DFT results

- cubic MoF3 in No. 221: HSEsol net moment 0.75 μB per atom
- cubic Mn7Ru in No. 229: PBEsol net moment 1.07 μB per atom
- cubic MnPt2Sn in No. 225: optB86b-vdW+SOC net moment 1.01 μB per atom
- tetragonal MnCoNbSi2 in No. 119: LDA (remark: not the ground state) net moment 0.34 μB per atom
- Co2Cu5Ni5 in C2/m, on the lattice of Co2Pt5Ni5: HSE06 net moment 0.77 μB per atom
- orthorhombic ScNiO3 in No. 62, alternating spin-up and spin-down (110) planes: PBEsol net moment 0.00 μB per atom
- orthorhombic Ba2Ni3P3 in No. 71: r2SCAN (remark: doubtful) net moment 0.03 μB per atom
- rhombohedral LiLa2FeO6 in No. 148, -2% isotropic strain within the (11-20) plane: HSE06 (remark: not the ground state) net moment 0.30 μB per atom